## Be2PdZnAl2 (space group Pm)
PBE results
ρ: 4.642 g/cc
average nearest-neighbor distance: 2.344 angstrom
lattice constant a: 5.702 angstrom
unit-cell parameter b: 5.220 angstrom
c: 6.454 angstrom
∠(a, c) of the conventional cell: 114.8 °